Heusler LuPd2In (space group Fm-3m) by PET-OMAD-S (machine-learned potential) => K0 115 GPa